{"compound": "WMoGe4", "system": "(110)-cut slab, about 9 Å thick", "method": "optB88-vdW", "calculated bandgap [eV]": 0.00}
{"compound": "K2AuI2Br3", "space_group": "P1", "method": "HSE06", "calculated bandgap [eV]": 1.28}
{"compound": "SrLaSi4", "space_group": "I-4m2", "method": "HISS+SOC", "calculated bandgap [eV]": 0.00}
{"compound": "CaZnO2", "space_group": "Pmmn", "method": "HSE06@PBE", "calculated bandgap [eV]": 4.25}
{"compound": "(010) Ca3Sc2HfAs6 surface", "space_group": "C2/m", "system": "11.8 Å film", "method": "HISS", "calculated bandgap [eV]": 1.16}
{"compound": "MoSeTe", "space_group": "Pnnm", "system": "two-dimensional crystal, 2 layers", "method": "HSE06+D3", "calculated bandgap [eV]": 1.61}
{"compound": "Al2O3", "space_group": "C2/c", "method": "LDA", "calculated bandgap [eV]": 4.74, "experiment": "Al2O3 (phase not stated): band gap 8.8 eV (approximate)"}
{"compound": "Al3SbAs2", "space_group": "Cmcm", "method": "r²SCAN", "calculated bandgap [eV]": 0.00}
{"compound": "(110) Ti4IrCu surface", "space_group": "P4/mmm", "system": "4.2 Å film", "method": "r²SCAN", "calculated bandgap [eV]": 0.00}
{"compound": "La2AgCu", "space_group": "Pmn21", "system": "(100) surface, 7.0 Å film", "method": "HSE06", "calculated bandgap [eV]": 0.00}
{"compound": "KOsF6", "space_group": "R-3m", "method": "r²SCANh", "calculated bandgap [eV]": 3.12}
{"compound": "(001) aragonite CaCO3 surface", "system": "4.0 Å film", "method": "r²SCAN+D3(BJ)", "calculated bandgap [eV]": 4.76}